Q: What does r2SCAN give for Au at the Σ13 (320)[001] STGB in fcc Cu (A = 0.69 nm² per solute) (remark: not checked against measurements)?
A: The surface segregation energy from a substitutional site in bulk Cu, solute left at its as-cleaved site (negative if bound) is -0.60 eV.